compound; symmetry; observed; theory; theoretical energy band gap [eV]
triclinic LuMoO₄; P-1; -; HSE06; 1.94
Ce6NbO12; R-3; -; HSE06; 0.00
triclinic La₂O₉W₂; P-1; -; HSE06; 4.51
β-F₃Y; -; -; r2SCAN; 8.67
orthorhombic GaS₃Sc; Cmc2₁; -; HSE06+D3; 1.83
rhombohedral ScSe₂Y; R3m; -; r2SCAN+rVV10; 0.00
monoclinic BaBiF₇Zn; P2₁/c; -; DD-RSH-CAM with spin-orbit coupling; 8.23
rhombohedral Ni₂ScSn₂V; R3m; -; HSE06; 0.62
rhombohedral O₆Sc₃V; R-3; -; HSE06; 2.92
Al₂CaO₄-II; -; -; r2SCANh; 6.14
8H-ZnS; P63mc; band gap 3.83 eV (8H); an optimally tuned hybrid with spin-orbit coupling; 4.09
two-layer pseudowollastonite (CaO₃Si); -; -; r2SCAN+rVV10; 5.38
trigonal BaMg₂Sb₂; P-3m1; -; HSE06; 1.37
orthorhombic CdSTe₄Zn₄; Imm2; -; HSE06; 2.02
V3GeN; Cmcm; -; r2SCAN; 0.00
orthorhombic Ca₃Ga₂Pd₂; Pbcm; -; PBEsol; 0.00